Calculated properties

crystal, system, method, remark, result
the reaction cyclo[CCCHCHCHCH]* + O* → cyclo[CCCCHCHCH]* + OH* on Rh(100), -, harmonic transition-state theory on rev-vdW-DF2, this method missed its lab check on barriers, "log10 of the forward rate constant in s⁻¹ (200 °C, per site at unit coverages) 0.9; log10 of the forward rate constant in s⁻¹ (300 °C, per site at unit coverages) 3.0; log10 of the forward rate constant in s⁻¹ (400 °C, per site at unit coverages) 4.4; log10 of the backward rate constant in s⁻¹ (300 °C, per site at unit coverages) 12.7"
F transfer from adsorbed SiF3I to the Ni/Si-terminated NiSi(010) surface (unit cell with b < a < c) to give SiF2I* and F*, -, harmonic transition-state theory on RPBE//rev-vdW-DF2, "the path may rise further; only an estimate, as no saddle converged; the reactant is unbound in this method, so this means little", log10 of the forward rate constant in s⁻¹ (200 °C) 7.0; log10 of the forward rate constant in s⁻¹ (300 °C) 7.9; log10 of the forward rate constant in s⁻¹ (400 °C) 8.5
reaction Mo(cyclo[C(CH2)CHCHCHCHCH])(PhMe)* → Mo(PhMe)* + cyclo[C(CH2)CHCHCHCHCH]* on Mo(110) precovered with 9.1 O per nm², slab area 1.75 × 10⁻¹⁴ cm² per cell, harmonic transition-state theory on optB88-vdW//rev-vdW-DF2, the same calculation in rev-vdW-DF2 missed its lab check on clean surfaces' barriers; the saddle has no imaginary mode on a rigid slab; the saddle is mainly another motion than the bond's breaking, "log10 of the forward rate constant in s⁻¹ (200 °C) 9.1; log10 of the forward rate constant in s⁻¹ (300 °C) 9.8; log10 of the forward rate constant in s⁻¹ (400 °C) 10.2; log10 of the backward rate constant in s⁻¹ (300 °C, per site at unit coverages) 2.7"
the reaction Mo(Cp)* → Mo(cyclo[CCHCHCHCH])* + H* on Si-terminated Mo5Si3(110), -, harmonic transition-state theory on rev-vdW-DF2, this method missed its lab check on barriers, "log10 of the forward rate constant in s⁻¹ (200 °C) -1.6; log10 of the forward rate constant in s⁻¹ (300 °C) 0.8; log10 of the forward rate constant in s⁻¹ (400 °C) 2.5; log10 of the backward rate constant in s⁻¹ (300 °C, per site at unit coverages) 5.4"
the reaction Sc(Me-amd)Cp2* → Sc(cyclo[CCHCHCHCH])(Me-amd)(Cp)* + H* on Al/Sc-terminated Al3Sc(111) precovered with 6.9 CH3 per nm², "2.03 nm² cell, Me-amd: N,N'-dimethylacetamidinate", harmonic transition-state theory on optB88-vdW//rev-vdW-DF2, "the same calculation in rev-vdW-DF2 missed its lab check on clean surfaces' barriers; may be too fast, as any rise to the separated fragments isn't counted", "log10 of the forward rate constant in s⁻¹ (200 °C) -6.6; log10 of the forward rate constant in s⁻¹ (300 °C) -3.2; log10 of the forward rate constant in s⁻¹ (400 °C) -0.8; log10 of the reaction probability per collision from the gas (300 °C, if the layer doesn't block it) -14.5"
step SiH4* + Cl* -> SiH3* + HCl* on Si-terminated tetragonal WSi2(112) at 8.0 Cl per nm² precoverage, slab area 1.24 × 10⁻¹⁴ cm² per cell, harmonic transition-state theory on rev-vdW-DF2, "this method missed its lab check on clean surfaces' barriers; the surface itself rearranges; the layer rearranges into a lower form than its reference; the layer has a lower arrangement that the search missed; the barrier may be too high, as the path starts above the reactants' lowest state; the layer rearranges into a higher form than its reference, and a lower one may exist; may include a further rebuilding of the surface", "log10 of the forward rate constant in s⁻¹ (200 °C, per site at unit coverages) -8.8; log10 of the forward rate constant in s⁻¹ (300 °C, per site at unit coverages) -5.3; log10 of the forward rate constant in s⁻¹ (400 °C, per site at unit coverages) -2.9"
elementary step Ir(acac)3* → Ir(acac)2* + acac* on Ir(211) with 5.5 CH3 nm⁻² preadsorbed, "1.82 nm² cell, acac: acetylacetonate", harmonic transition-state theory on optB88-vdW//rev-vdW-DF2, "the same calculation in rev-vdW-DF2 missed its lab check on clean surfaces' barriers; may be too fast, as any rise to the separated fragments isn't counted", "log10 of the forward rate constant in s⁻¹ (200 °C) -13.4; log10 of the forward rate constant in s⁻¹ (300 °C) -8.8; log10 of the forward rate constant in s⁻¹ (400 °C) -5.6; log10 of the reaction probability per collision from the gas (300 °C, if the layer doesn't block it) -19.5"
CHNH* → HCN* + H* on Al/Cu-terminated θ-CuAl2(101), -, harmonic transition-state theory on rev-vdW-DF2, this method missed its lab check on barriers, "log10 of the forward rate constant in s⁻¹ (200 °C) 1.1; log10 of the forward rate constant in s⁻¹ (300 °C) 3.2; log10 of the forward rate constant in s⁻¹ (400 °C) 4.7; log10 of the backward rate constant in s⁻¹ (300 °C, per site at unit coverages) 2.5"
"AlI3* → AlI2* + I* on NiAl(110) (Al/Ni-terminated) with 3.0 nm⁻² of preadsorbed N,N'-dimethylacetamidinate", "1.64 nm² cell, Me-amd: N,N'-dimethylacetamidinate", harmonic transition-state theory on r2SCAN+rVV10//rev-vdW-DF2, "the same calculation in rev-vdW-DF2 missed its lab check on clean surfaces' barriers; a pose with a barely broken bond is lower; an adsorbed state may be short-lived; it may split as it lands; no saddle, as the path falls straight to the products; may be too fast, as any rise to the separated fragments isn't counted", log10 of the forward rate constant in s⁻¹ (200 °C) 13.0; log10 of the forward rate constant in s⁻¹ (300 °C) 13.0; log10 of the forward rate constant in s⁻¹ (400 °C) 12.7
the reaction Ru(acac)2(CO)2* → Ru(CH3C(O)CHC(CH2)O)(acac)(CO)2* + H* on Ru(10-15) precovered with 1.2 acac per nm², "1.69 nm² cell, acac: acetylacetonate", harmonic transition-state theory on RPBE//rev-vdW-DF2, "may be too fast, as any rise to the separated fragments isn't counted; the reactant is unbound in this method, so this means little", log10 of the forward rate constant in s⁻¹ (200 °C) 10.2; log10 of the forward rate constant in s⁻¹ (300 °C) 10.6; log10 of the forward rate constant in s⁻¹ (400 °C) 10.8
"NbBr5(ads) → NbBr4(ads) + Br(ads) on NbSi2(10-12) (Si termination, H precoverage 9.8 nm⁻²)", slab area 1.53 × 10⁻¹⁴ cm² per cell, harmonic transition-state theory on RPBE//rev-vdW-DF2, "the surface itself rearranges; the layer rearranges into a higher form than its reference, and a lower one may exist; it may split as it lands; may be too fast, as any rise to the separated fragments isn't counted; the reactant is unbound in this method, so this means little", log10 of the forward rate constant in s⁻¹ (200 °C) 11.5; log10 of the forward rate constant in s⁻¹ (300 °C) 11.8; log10 of the forward rate constant in s⁻¹ (400 °C) 11.9
rearrangement of Hf(NH3)Br4* into Hf(HBr)(NH2)Br3* on the Hf/N termination of HfN(100), -, harmonic transition-state theory on optB88-vdW//rev-vdW-DF2, the same calculation in rev-vdW-DF2 missed its lab check on barriers, log10 of the forward rate constant in s⁻¹ (200 °C) -2.8; log10 of the forward rate constant in s⁻¹ (300 °C) 0.0; log10 of the forward rate constant in s⁻¹ (400 °C) 1.9; log10 of the backward rate constant in s⁻¹ (300 °C) 11.7
bromine transfer to the surface (TiBr4* → TiBr3* + Br*) on Si-terminated C54-TiSi2(111) with an initial I adatom density of 5.9 nm⁻², slab area 1.36 × 10⁻¹⁴ cm² per cell, harmonic transition-state theory on rev-vdW-DF2, "this method missed its lab check on clean surfaces' barriers; the layer has a lower arrangement that the search missed; the layer rearranges into a higher form than its reference, and a lower one may exist; only an estimate, as no saddle converged; may be too fast, as any rise to the separated fragments isn't counted", log10 of the forward rate constant in s⁻¹ (200 °C) 8.8; log10 of the forward rate constant in s⁻¹ (300 °C) 9.4; log10 of the forward rate constant in s⁻¹ (400 °C) 9.8
decomposition of adsorbed Si2Cl6 to adsorbed SiCl2SiCl3 and adsorbed Cl on silicon-terminated tetragonal MoSi2(112) with 16.9 extra silicon atoms preadsorbed per square nanometer, slab area 1.24 × 10⁻¹⁴ cm² per cell, harmonic transition-state theory on r2SCAN+rVV10//rev-vdW-DF2, "the same calculation in rev-vdW-DF2 missed its lab check on clean surfaces' barriers; the surface itself rearranges; the layer rearranges into a lower form than its reference; the layer has a lower arrangement that the search missed; counts from the reactant's rearranged layer; DFT didn't follow the whole path; may be too fast, as any rise to the separated fragments isn't counted", log10 of the forward rate constant in s⁻¹ (200 °C) 9.6; log10 of the forward rate constant in s⁻¹ (300 °C) 10.0; log10 of the forward rate constant in s⁻¹ (400 °C) 10.3
the reaction Al(N(CH3)2)2Br* → Al(N(CH3)2)Br* + N(CH3)2* on Al-terminated D023-ZrAl3(110), -, harmonic transition-state theory on RPBE//rev-vdW-DF2, -, "log10 of the forward rate constant in s⁻¹ (200 °C) 7.1; log10 of the forward rate constant in s⁻¹ (300 °C) 8.2; log10 of the forward rate constant in s⁻¹ (400 °C) 8.9; log10 of the backward rate constant in s⁻¹ (300 °C, per site at unit coverages) 2.9; log10 of the reaction probability per collision from the gas (300 °C) -0.1"
Al(CH3)2Cl* → Al(CH3)2* + Cl* on the Al-terminated Ni2Al3(10-11) surface, -, harmonic transition-state theory on optB88-vdW//rev-vdW-DF2, the same calculation in rev-vdW-DF2 missed its lab check on barriers, "log10 of the forward rate constant in s⁻¹ (200 °C) 9.8; log10 of the forward rate constant in s⁻¹ (300 °C) 10.3; log10 of the forward rate constant in s⁻¹ (400 °C) 10.7; log10 of the backward rate constant in s⁻¹ (300 °C, per site at unit coverages) 9.8; log10 of the reaction probability per collision from the gas (300 °C) 0.0"